Calculated properties

Formula  Space group  System  Theory  Remark  Result
ZrTiS4  P-3m1, #164  ε_biax = +1.2% in the (0001) plane  DFT (LDA)  -  strain energy 2.972 meV per atom; average of the two in-plane principal stresses (tension taken as positive) 2.069 GPa
Si2C3  I-4m2, #119  [110]–[001] shear strain: +3.6%  GFN1-xTB (tight binding)  -  strain energy 8.018 meV per atom; shear stress τ 7.112 GPa
Au3Cu2Ag3  P-4m2, #115  ε_biax = +3% in the (001) plane, all other strains zero  MACE-MPA-0 (machine-learned potential)  -  strain energy 18.89 meV per atom; average of the two in-plane principal stresses (tension taken as positive) 5.547 GPa
BiSbSeTe2  Cm, #8  ε_biax = +1.5% in the (001) plane  PET-OMat-S+D3(BJ) (machine-learned potential)  -  strain energy 1.965 meV per atom; average of the two in-plane principal stresses (tension taken as positive) 0.640 GPa
Mg2CdZnO4  P4mm, #99  ε_[110] = -0.8%, uniaxial  PW91  -  strain energy 0.362 meV per atom; applied uniaxial stress (σ > 0 for tension) -1.296 GPa
MoS2  -  sheet, +2.4% biaxial strain in its plane  PET-MAD-S 1.6 (machine-learned potential)  -  strain energy 17.23 meV per atom; average in-plane stress (tensile positive) 3.648 N/m
SnGe3Si12  R3m, #160  ε_biax = +0.75% in the (0001) plane  DFT-r2SCAN  -  strain energy 1.486 meV per atom; average of the two in-plane principal stresses (tension taken as positive) 1.528 GPa
Al4TeSeS2  P3m1, #156  ε_biax = +1.5% in the (0001) plane  PBE+D3  -  strain energy 3.747 meV per atom; average of the two in-plane principal stresses (tension taken as positive) 1.571 GPa
Ge3Si3N8  P-6, #174  ε_biax = -1% in the (0001) plane  DFT-PBEsol  -  strain energy 3.408 meV per atom; average of the two in-plane principal stresses (tension taken as positive) -4.725 GPa
CuBiSCl2  Cmcm, #63  ε_[010] = -3%, uniaxial  DFT-PBEsol  doubtful: it relaxed to a cell whose proportions differ from the given one's by over 8%  strain energy 1.604 meV per atom; applied uniaxial stress (σ > 0 for tension) -0.903 GPa
Hf4Zr3Mn  Pmm2  +2.25% shear strain between [001] and [010]  MACE-MPA-0 (machine-learned potential)  -  strain energy 0.773 meV per atom; shear stress τ 0.501 GPa
GeSi2C2Sn  Imm2  +1.5% biaxial strain in the (010) plane  PET-OMat-S (machine-learned potential)  -  strain energy 5.539 meV per atom; average of the two in-plane principal stresses (tension taken as positive) 3.767 GPa
CrGaF5  Immm  +3% biaxial strain in the (010) plane  DFT-PBEsol  doubtful  strain energy 18.00 meV per atom
Si4CGe3  Amm2  +0.8% uniaxial strain along [010]  PET-OMat-S (machine-learned potential)  -  strain energy 0.653 meV per atom; applied uniaxial stress (σ > 0 for tension) 1.330 GPa
SnCdSe2  P4/mmm, #123  ε_[001] = +2.4%, uniaxial  MS2  -  strain energy 4.605 meV per atom; applied uniaxial stress (σ > 0 for tension) 2.482 GPa
MgGd2Ge2  P4/mbm  -0.5% biaxial strain in the (100) plane  SevenNet-0 (machine-learned potential)  -  strain energy 0.336 meV per atom; average of the two in-plane principal stresses (tension taken as positive) -0.460 GPa
Ga3AlN4  P-43m  +0.5% uniaxial strain along [111]  PET-OMAD-S (machine-learned potential)  -  strain energy 0.278 meV per atom; applied uniaxial stress (σ > 0 for tension) 1.664 GPa
Ag7Cd  Cmmm, #65  ε_biax = +2% in the (010) plane, all other strains zero  DFT-PBEsol  doubtful  strain energy 9.451 meV per atom
RbAlO2  Pna21  -1% biaxial strain in the (001) plane  SevenNet-l3i5+D3(BJ) (machine-learned potential)  doubtful  strain energy 1.844 meV per atom; average of the two in-plane principal stresses (tension taken as positive) -1.899 GPa
R8 silicon  R-3, #148  ε_biax = +0.5% in the (0001) plane  spline MEAM (force field)  doubtful: this method may have relaxed the cell to another structure than the given one  strain energy 0.711 meV per atom; average of the two in-plane principal stresses (tension taken as positive) 1.125 GPa
Hf2Zr3N5  C2/m, #12  [001]–[010] shear strain: +4.5%  PET-OMat-S (machine-learned potential)  -  strain energy 12.28 meV per atom; shear stress τ 7.423 GPa
B2AlP2As  P3m1, #156  +2.4% axial strain along [0001] at fixed cross-section  DFT-PBEsol  -  strain energy 7.691 meV per atom; applied uniaxial stress (σ > 0 for tension) 6.735 GPa
W2Mo2Ge3Si5  Pm, #6  +3% axial strain along [010] at fixed cross-section  DFT-PBEsol  -  strain energy 16.17 meV per atom; applied uniaxial stress (σ > 0 for tension) 12.10 GPa
Cd2STe  P3m1, #156  ε_[11-20] = +1%, uniaxial  DFT-PBEsol  -  strain energy 0.272 meV per atom; applied uniaxial stress (σ > 0 for tension) 0.356 GPa
NbP (niobium phosphide)  I41md, #109  ε_biax = +2% in the (001) plane  DFT-PBE  -  strain energy 12.83 meV per atom; average of the two in-plane principal stresses (tension taken as positive) 6.664 GPa
K4HgCS  R3m, #160  ε_biax = +1% in the (0001) plane  DFT-PBE  -  strain energy 0.905 meV per atom; average of the two in-plane principal stresses (tension taken as positive) 0.455 GPa
Ga2AlAs2Sb  Cm, #8  ε_[001] = -2.25%, uniaxial  PET-OMAD-S+D3(BJ) (machine-learned potential)  -  strain energy 2.226 meV per atom; applied uniaxial stress (σ > 0 for tension) -1.293 GPa
TiNI (titanium nitride iodide)  -  two-dimensional (2D) nanosheet, uniaxial strain of +4% parallel to the shortest primitive vector  MACE-MPA-0 (machine-learned potential)  -  strain energy 10.61 meV per atom; in-plane uniaxial stress (+ tensile, − compressive) 3.590 N/m
Ga2Al2SnO8  C2/m, #12  ε_biax = +1% in the (100) plane  DFT-PBEsol  -  strain energy 2.195 meV per atom; average of the two in-plane principal stresses (tension taken as positive) 3.129 GPa
MgZnO2  P3m1, #156  ε_biax = -2.25% in the (0001) plane, all other strains zero  WC  -  strain energy 13.88 meV per atom; average of the two in-plane principal stresses (tension taken as positive) -7.723 GPa
BN (boron nitride)  -  two-dimensional (2D) nanosheet, biaxial strain ε∥ = +0.8%  DFT-PBE  -  strain energy 3.714 meV per atom; average in-plane stress (tensile positive) 2.692 N/m
Mg2SnBr6  -  sheet, -3% biaxial strain in its plane  DFT-PBE  -  strain energy 10.08 meV per atom; average in-plane stress (tensile positive) -1.171 N/m